Calculated properties

Compound  System  Functional  Remark  Result
BiRh(O$_{2}$CCF$_{3}$)$_{4}$(s)  molecular crystal, space group Pna21, 4 formula units per primitive cell  r2SCAN-D4//rev-vdW-DF2  the same calculation in rev-vdW-DF2 missed its lab check on differences between like compounds  electronic sublimation energy (no vibrational corrections) 151.7 kJ mol⁻¹; approximate solid-to-gas enthalpy change at 298 K (static energy change − 2RT) 146.7 kJ mol⁻¹; DFT-D4 dispersion term in the electronic sublimation energy 78.6 kJ mol⁻¹
sublimation 1/3 Ni3(hfac)6(s) → NiC10F12H2O4(g)  molecular crystal, space group P21/c, 4 formula units per primitive cell, an ordered model of a disordered crystal  r2SCAN+rVV10//rev-vdW-DF2  the same calculation in rev-vdW-DF2 missed its lab check on differences between like compounds  electronic sublimation energy (no vibrational corrections) 153.0 kJ mol⁻¹; approximate solid-to-gas enthalpy change at 298 K (static energy change − 2RT) 148.1 kJ mol⁻¹
solid Cr(CH2tBu)4 (CH2tBu has SMILES CC(C)(C)[CH2-])  molecular crystal, space group Pbca, 8 formula units per primitive cell, an ordered model of a disordered crystal  r2SCAN-D4//rev-vdW-DF2  the same calculation in rev-vdW-DF2 missed its lab check on differences between like compounds  electronic sublimation energy (no vibrational corrections) 95.1 kJ mol⁻¹; approximate solid-to-gas enthalpy change at 298 K (static energy change − 2RT) 90.1 kJ mol⁻¹; DFT-D4 dispersion term in the electronic sublimation energy 74.3 kJ mol⁻¹
solid Co(C13H19N2)2 (C13H19N2 has SMILES CC(C)N=c1cccccc1[N-]C(C)C)  molecular crystal, space group P-1, 2 formula units per primitive cell  r2SCAN-D4//rev-vdW-DF2  the same calculation in rev-vdW-DF2 missed its lab check on differences between like compounds  electronic sublimation energy (no vibrational corrections) 147.4 kJ mol⁻¹; approximate solid-to-gas enthalpy change at 298 K (static energy change − 2RT) 142.5 kJ mol⁻¹; DFT-D4 dispersion term in the electronic sublimation energy 103.7 kJ mol⁻¹
solid Fe(C12H20P)2 (C12H20P has SMILES CCc1[p-]c(CC)c(CC)c1CC)  molecular crystal, space group C2/c, 4 formula units per primitive cell  r2SCAN-D4//rev-vdW-DF2  the same calculation in rev-vdW-DF2 missed its lab check on differences between like compounds  electronic sublimation energy (no vibrational corrections) 131.1 kJ mol⁻¹; approximate solid-to-gas enthalpy change at 298 K (static energy change − 2RT) 126.2 kJ mol⁻¹; DFT-D4 dispersion term in the electronic sublimation energy 94.0 kJ mol⁻¹
solid Fe(C8H7F3NOS)2 (C8H7F3NOS has SMILES Cc1nc(C=C([O-])C(F)(F)F)sc1C)  molecular crystal, space group C2/c, 4 formula units per primitive cell  r2SCAN+rVV10//rev-vdW-DF2  the same calculation in rev-vdW-DF2 missed its lab check on differences between like compounds  electronic sublimation energy (no vibrational corrections) 177.0 kJ mol⁻¹; molar enthalpy of sublimation at T = 298 K 172.0 kJ mol⁻¹
solid Gd(C9H19N2)(C5Me5)2 (C9H19N2 has SMILES CCC(=NC(C)C)[N-]C(C)C)  molecular crystal, space group P21/c, 4 formula units per primitive cell, hypothetical packing copied from the Y analogue  r2SCAN-D4//rev-vdW-DF2  the same calculation in rev-vdW-DF2 missed its lab check on differences between like compounds  electronic sublimation energy (no vibrational corrections) 131.0 kJ mol⁻¹; approximate solid-to-gas enthalpy change at 298 K (static energy change − 2RT) 126.0 kJ mol⁻¹; DFT-D4 dispersion term in the electronic sublimation energy 93.0 kJ mol⁻¹
solid Os(C16H20) (C16H20 has SMILES CC(C)(c1ccc[cH-]1)C(C)(C)c1ccc[cH-]1)  molecular crystal, space group P21/c, 12 formula units per primitive cell, hypothetical packing copied from the Ru analogue  r2SCAN-D4//rev-vdW-DF2  the same calculation in rev-vdW-DF2 missed its lab check on differences between like compounds  electronic sublimation energy (no vibrational corrections) 101.6 kJ mol⁻¹; approximate solid-to-gas enthalpy change at 298 K (static energy change − 2RT) 96.6 kJ mol⁻¹; DFT-D4 dispersion term in the electronic sublimation energy 66.1 kJ mol⁻¹
solid Cr(C8H11)2 (C8H11 has SMILES CC1(C)C=C[CH-]C=C1)  molecular crystal, space group P212121, 4 formula units per primitive cell  PBE0-D4//rev-vdW-DF2  the same calculation in rev-vdW-DF2 missed its lab check on differences between like compounds  electronic sublimation energy (no vibrational corrections) 80.7 kJ mol⁻¹; approximate solid-to-gas enthalpy change at 298 K (static energy change − 2RT) 75.7 kJ mol⁻¹; DFT-D4 dispersion term in the electronic sublimation energy 93.9 kJ mol⁻¹
solid Cr(C9H14Si)2 (C9H14Si has SMILES C[Si](C)(C)c1ccccc1)  molecular crystal, space group P212121, 4 formula units per primitive cell  PBE0-D4//rev-vdW-DF2  the same calculation in rev-vdW-DF2 missed its lab check on differences between like compounds  electronic sublimation energy (no vibrational corrections) 107.8 kJ mol⁻¹; approximate solid-to-gas enthalpy change at 298 K (static energy change − 2RT) 102.9 kJ mol⁻¹; DFT-D4 dispersion term in the electronic sublimation energy 126.0 kJ mol⁻¹
solid Fe(C17H29)(P5) (C17H29 has SMILES CC(C)(C)c1cc(C(C)(C)C)[c-](C(C)(C)C)c1)  molecular crystal, space group P21/c, 4 formula units per primitive cell  rev-vdW-DF2  this method missed its lab check on differences between like compounds; this functional's sublimation energies depend on the pseudopotentials  electronic sublimation energy (no vibrational corrections) 137.1 kJ mol⁻¹; approximate solid-to-gas enthalpy change at 298 K (static energy change − 2RT) 132.1 kJ mol⁻¹; ΔE (crystal → unrelaxed gas-phase molecules) 140.6 kJ mol⁻¹; conformational energy change from the in-crystal to the relaxed gas-phase geometry -3.6 kJ mol⁻¹